| Crystal | Symmetry | System | Functional | Remark | Electron affinity (EA) [eV] |
|---|---|---|---|---|---|
| FeK$_{3}$O$_{3}$ | #12 | (001) facet, terminated by half a layer of K, with K beneath, from the bulk band edges | HSE06 | The ionisation energy lies outside the usual range, so it may be wrong | -1.30 |
| low-temperature Ge$_{3}$Ru$_{2}$ | - | (010) facet, terminated by 2 Ge, with 2 Ru beneath, from the bulk band edges | HSE06 | - | 3.21 |
| In6S7 | P21/m | (101) surface, ending in half a plane of In over S, from the bulk band edges | HSE06 | - | 4.40 |
| ordered AlAs$_{0.5}$P$_{0.5}$ | #115 | (112) facet, Al$_{2}$AsP-terminated, with Al$_{2}$AsP beneath, from the bulk band edges | HSE06 | - | 4.04 |
| MgZnSe2 | I-42d | (102) surface, ending in MgZnSe2 over MgZnSe2, from the bulk band edges | HSE06 | - | 3.47 |
| juangodoyite C$_{2}$CuNa$_{2}$O$_{6}$ | #14 | (001) facet, NaO-terminated, with CO beneath, from the bulk band edges | r2SCAN | - | 4.37 |
| Sr3CaO4 | Cmmm | (010) surface, ending in Sr2O2 over SrCaO2, from the bulk band edges | r2SCAN | - | -0.14 |
| SmVO3 | Pnma | (100) surface, ending in 2 O over Sm, from the bulk band edges | r²SCAN+U | 4f levels left out | 3.00 |